We ran PET-MAD on the (111) surface of Rh2As (Fm-3m) and found that its adsorption energy of whole CO by a learned potential, which relaxed the structures is -1.83 eV.